Simulation summary

| formula | case | method | remark | average length of the stretching bonds [Å] |
|---|---|---|---|---|
| amorphous SiO₂ with 4.1 OH/nm² | band of the Si-O stretch of OH bonded to Si (mixed with the bend of OH bonded to Si; motion of the slab's own bonds; the higher in wavenumber of 2 such; one mode per cell) at the reacting site before the step O-H* + Si(nPr)(OMe)3 → O-Si(OMe)3* + C3H8, 1.5 nm² cell | DFT (PBEsol) | one small patch, and a learned potential made the glass | 1.602 |